Calculated properties

Within HSE06 hybrid DFT, PPt5Tl (space group P4/mmm, No. 123) (after r2SCAN structural relaxation) is found to have an areal ballistic conductance for transport normal to the (001) plane of 0.277 ×10¹⁵ S/m², an areal ballistic conductance for transport normal to the (100) plane of 0.205 ×10¹⁵ S/m², an areal ballistic conductance for transport normal to the (110) plane of 0.222 ×10¹⁵ S/m², an areal ballistic conductance for transport normal to the (101) plane of 0.243 ×10¹⁵ S/m² and an areal ballistic conductance for transport normal to the (111) plane of 0.240 ×10¹⁵ S/m².
Within r2SCAN meta-GGA, L12 LaPb3 (space group Pm-3m, No. 221) (after r2SCAN structural relaxation) is found to have an areal ballistic conductance for transport normal to the (001) plane of 0.713 ×10¹⁵ S/m², an areal ballistic conductance for transport normal to the (110) plane of 0.699 ×10¹⁵ S/m² and an areal ballistic conductance for transport normal to the (111) plane of 0.693 ×10¹⁵ S/m².
GeTeZr (space group P4/nmm, No. 129) (after r2SCAN structural relaxation) was studied in DFT (PBEsol), where its areal ballistic conductance for transport normal to the (001) plane equals 0.0815 ×10¹⁵ S/m², its areal ballistic conductance for transport normal to the (100) plane equals 0.299 ×10¹⁵ S/m², its areal ballistic conductance for transport normal to the (110) plane equals 0.277 ×10¹⁵ S/m², its areal ballistic conductance for transport normal to the (101) plane equals 0.283 ×10¹⁵ S/m² and its areal ballistic conductance for transport normal to the (111) plane equals 0.269 ×10¹⁵ S/m².
BaCdGe (space group P6_3/mmc, No. 194) (after r2SCAN structural relaxation) was studied in HSE06 hybrid DFT (remark: its Fermi surface is small, so slight doping could change this greatly), where its areal ballistic conductance for transport normal to the (0001) plane equals 0.0112 ×10¹⁵ S/m², its areal ballistic conductance for transport normal to the (10-10) plane equals 0.0212 ×10¹⁵ S/m², its areal ballistic conductance for transport normal to the (11-20) plane equals 0.0213 ×10¹⁵ S/m² and its areal ballistic conductance for transport normal to the (10-11) plane equals 0.0201 ×10¹⁵ S/m².